the aqueous equilibrium [Co(C2H8N2)(H2O)4]²⁺ ⇌ [Co(C2H8N2)(OH)(H2O)3]⁺ + H⁺, ligand, in any protonation state: ethylenediamine | r2SCAN-D4/SMD//B3LYP-D4 with 12 explicit outer waters (remark: the same calculation in ωB97M-V/SMD missed its lab check; the method's mean absolute error on like measurements is 2.6 log units) | negative base-10 logarithm of the acid dissociation constant at 25 °C: 7.4
aqueous acid–base equilibrium [Cu(C2H3O2)(H2O)] ⇌ H⁺ + [Cu(C2H3O2)(OH)]⁻, ligand, in any protonation state: acetate | DLPNO-CCSD(T)/CBS//B3LYP-D4 plus ωB97M-V/SMD solvation with no outer waters and a literature proton hydration energy (remark: the same calculation in ωB97M-V/SMD missed its lab check; the method's mean absolute error on like measurements is 4.4 log units) | negative base-10 logarithm of the acid dissociation constant at 25 °C: 9.0
acid dissociation [SnF(H2O)3]⁺ ⇌ [SnF(OH)(H2O)2] + H⁺ in water | DLPNO-CCSD(T)/CBS//B3LYP-D4 plus ωB97M-V/SMD solvation with no outer waters and a literature proton hydration energy (remark: the same calculation in ωB97M-V/SMD missed its lab check; the method's mean absolute error on like measurements is 4.4 log units) | negative base-10 logarithm of the acid dissociation constant at 25 °C: 3.0
ionization of the monoanion [Ta(O2)(OH)4(H2O)]⁻ to the dianion [Ta(O2)(OH)5]²⁻ and H⁺ in aqueous media, ligand, in any protonation state: peroxide | ωB97M-V/C-PCM//B3LYP-D4 with no outer waters and a literature proton hydration energy (remark: the same calculation in ωB97M-V/SMD missed its lab check) | negative base-10 logarithm of the acid dissociation constant at 25 °C: 10.4
the aqueous equilibrium [Zn(NH2OH)(H2O)5]²⁺ ⇌ [Zn(NH2OH)(OH)(H2O)4]⁺ + H⁺, ligand, in any protonation state: hydroxylamine | PBE0-D3(BJ)/SMD//B3LYP-D4 with no outer waters and a literature proton hydration energy (remark: the same calculation in ωB97M-V/SMD missed its lab check; the method's mean absolute error on like measurements is 4.1 log units; a structure keeps a stray imaginary mode) | negative base-10 logarithm of the acid dissociation constant at 25 °C: 7.6
reversible dissociation of H2SO4(aq) to HSO4⁻(aq) and H⁺(aq), ligand, in any protonation state: sulfate | ωB97M-V/SMD//B3LYP-D4 with no outer waters and a literature proton hydration energy (remark: this method missed its lab check; the method's mean absolute error on like measurements is 3.0 log units) | negative base-10 logarithm of the acid dissociation constant at 25 °C: -10.9 | standard reaction free energy ΔG° at 25 °C: -62.1 kJ mol⁻¹
the aqueous equilibrium [Ir(OH)2(H2O)4]⁺ ⇌ [Ir(OH)3(H2O)3] + H⁺ | r2SCAN-D4/SMD//B3LYP-D4 with no outer waters and a literature proton hydration energy (remark: the same calculation in ωB97M-V/SMD missed its lab check; the method's mean absolute error on like measurements is 4.0 log units) | negative base-10 logarithm of the acid dissociation constant at 25 °C: 5.2
the aqueous equilibrium [CoCl4(H2O)2]⁻ ⇌ [CoCl4(OH)]²⁻ + H2O + H⁺ | ωB97M-V/C-PCM//B3LYP-D4 with no outer waters and a literature proton hydration energy (remark: the same calculation in ωB97M-V/SMD missed its lab check; a closed shell was kept, though an open one is lower; a structure keeps a stray imaginary mode) | negative base-10 logarithm of the acid dissociation constant at 25 °C: 4.0
the aqueous equilibrium [WO2(C6H4O2)(OH)(H2O)]⁻ ⇌ [WO3(C6H4O2)(H2O)]²⁻ + H⁺, ligand, in any protonation state: catecholate | ωB97M-V/SMD//B3LYP-D4 with 12 explicit outer waters (remark: this method missed its lab check; the method's mean absolute error on like measurements is 1.6 log units) | negative base-10 logarithm of the acid dissociation constant at 25 °C: 7.0 | standard reaction free energy ΔG° at 25 °C: 39.8 kJ mol⁻¹
aqueous acid–base equilibrium [RuO2F(OH)(H2O)] ⇌ H⁺ + [RuO2F(OH)2]⁻ | LC-ωPBE-D3(BJ)/SMD//B3LYP-D4 with no outer waters and a literature proton hydration energy (remark: the same calculation in ωB97M-V/SMD missed its lab check; the method's mean absolute error on like measurements is 4.1 log units; a closed shell was kept, though an open one is lower) | negative base-10 logarithm of the acid dissociation constant at 25 °C: 4.2
acid dissociation [Ca(HO2)(H2O)6]⁺ ⇌ [Ca(HO2)(OH)(H2O)5] + H⁺ in water, ligand, in any protonation state: peroxide | ωB97M-V/SMD//B3LYP-D4 with 12 explicit outer waters (remark: this method missed its lab check; the method's mean absolute error on like measurements is 1.6 log units) | negative base-10 logarithm of the acid dissociation constant at 25 °C: 14.2 | standard reaction free energy ΔG° at 25 °C: 81.3 kJ mol⁻¹
reversible dissociation of H3PO2(aq) to H2PO2⁻(aq) and H⁺(aq), ligand, in any protonation state: hypophosphite | ωB97M-V/SMD//B3LYP-D4 with no outer waters and a literature proton hydration energy (remark: this method missed its lab check; the method's mean absolute error on like measurements is 3.0 log units) | negative base-10 logarithm of the acid dissociation constant at 25 °C: 1.6 | standard reaction free energy ΔG° at 25 °C: 9.3 kJ mol⁻¹
the aqueous equilibrium [Co(C3H4N2)(H2O)5]²⁺ ⇌ [Co(C3H4N2)(OH)(H2O)4]⁺ + H⁺, ligand, in any protonation state: pyrazole | ωB97M-V/SMD//B3LYP-D4 with 12 explicit outer waters (remark: this method missed its lab check; the method's mean absolute error on like measurements is 1.6 log units) | negative base-10 logarithm of the acid dissociation constant at 25 °C: 8.6 | standard reaction free energy ΔG° at 25 °C: 49.1 kJ mol⁻¹
the aqueous equilibrium [Mo(OH)2(H2O)4]⁺ ⇌ [Mo(OH)3(H2O)3] + H⁺ | r2SCAN-D4/SMD//B3LYP-D4 with 12 explicit outer waters (remark: the same calculation in ωB97M-V/SMD missed its lab check; the method's mean absolute error on like measurements is 2.6 log units) | negative base-10 logarithm of the acid dissociation constant at 25 °C: 7.4
acid dissociation [Zn(C2HO4)(H2O)4]⁺ ⇌ [Zn(C2O4)(H2O)4] + H⁺ in water, ligand, in any protonation state: oxalate | r2SCAN-D4/SMD//B3LYP-D4 with 12 explicit outer waters (remark: the same calculation in ωB97M-V/SMD missed its lab check; the method's mean absolute error on like measurements is 2.6 log units) | negative base-10 logarithm of the acid dissociation constant at 25 °C: -0.4
the aqueous equilibrium [Cr(OH)2(H2O)4]⁺ ⇌ [Cr(OH)3(H2O)3] + H⁺ | LC-ωPBE-D3(BJ)/SMD//B3LYP-D4 with no outer waters and a literature proton hydration energy (remark: the same calculation in ωB97M-V/SMD missed its lab check; the method's mean absolute error on like measurements is 4.1 log units) | negative base-10 logarithm of the acid dissociation constant at 25 °C: 8.6
aqueous acid–base equilibrium [MoO2(C2H4NO2)(OH)(H2O)] ⇌ H⁺ + [MoO3(C2H4NO2)(H2O)]⁻, ligand, in any protonation state: glycinate | PBE0-D3(BJ)/SMD//B3LYP-D4 with 12 explicit outer waters (remark: the same calculation in ωB97M-V/SMD missed its lab check; the method's mean absolute error on like measurements is 2.2 log units) | negative base-10 logarithm of the acid dissociation constant at 25 °C: -1.3
aqueous-phase deprotonation reaction [Cd(C3H4N2)(H2O)5]²⁺ → [Cd(C3H4N2)(OH)(H2O)4]⁺ + H⁺, ligand, in any protonation state: imidazole | ωB97M-V/C-PCM//B3LYP-D4 with no outer waters and a literature proton hydration energy (remark: the same calculation in ωB97M-V/SMD missed its lab check) | negative base-10 logarithm of the acid dissociation constant at 25 °C: 9.2
aqueous-phase deprotonation reaction [Co(NH3)2(H2O)4]²⁺ → [Co(NH3)2(OH)(H2O)3]⁺ + H⁺ | r2SCAN-D4/SMD//B3LYP-D4 with 12 explicit outer waters (remark: the same calculation in ωB97M-V/SMD missed its lab check; the method's mean absolute error on like measurements is 2.6 log units) | negative base-10 logarithm of the acid dissociation constant at 25 °C: 6.4
dissociation of [Bi(OH)2(H2O)4]⁺ into [Bi(OH)3], 3 H2O and H⁺ in aqueous solution | ωB97M-V/C-PCM//B3LYP-D4 with no outer waters and a literature proton hydration energy (remark: the same calculation in ωB97M-V/SMD missed its lab check) | negative base-10 logarithm of the acid dissociation constant at 25 °C: 0.3
ionization of the monoanion [Zn(OH)3(H2O)]⁻ to the dianion [Zn(OH)4]²⁻ and H⁺ in aqueous media | ωB97M-V/SMD//B3LYP-D4 with no outer waters and a literature proton hydration energy (remark: this method missed its lab check; the method's mean absolute error on like measurements is 4.1 log units) | negative base-10 logarithm of the acid dissociation constant at 25 °C: 15.2 | standard reaction free energy ΔG° at 25 °C: 86.8 kJ mol⁻¹
H⁺ release in aqueous medium ([RuO4] + H2O ⇄ [RuO4(OH)]⁻ + H⁺) | PBE0-D3(BJ)/SMD//B3LYP-D4 with 12 explicit outer waters (remark: the same calculation in ωB97M-V/SMD missed its lab check; the method's mean absolute error on like measurements is 2.2 log units; a relaxation didn't converge) | negative base-10 logarithm of the acid dissociation constant at 25 °C: 14.6
aqueous deprotonation with ligand loss [VO2(C2H4O2)(H2O)3]⁺ → [VO(C2H3O2)(OH)2(H2O)] + H2O + H⁺, ligand, in any protonation state: acetate | LC-ωPBE-D3(BJ)/SMD//B3LYP-D4 with no outer waters and a literature proton hydration energy (remark: the same calculation in ωB97M-V/SMD missed its lab check; the method's mean absolute error on like measurements is 4.1 log units) | negative base-10 logarithm of the acid dissociation constant at 25 °C: -4.5
the aqueous equilibrium [Al(C10H12N2O8)]⁻ + H2O ⇌ [Al(C10H12N2O8)(OH)]²⁻ + H⁺, ligand, in any protonation state: ethylenediaminetetraacetate | ωB97M-V/SMD//B3LYP-D4 with no outer waters and a literature proton hydration energy (remark: this method missed its lab check; the method's mean absolute error on like measurements is 4.1 log units) | negative base-10 logarithm of the acid dissociation constant at 25 °C: 11.4 | standard reaction free energy ΔG° at 25 °C: 65.1 kJ mol⁻¹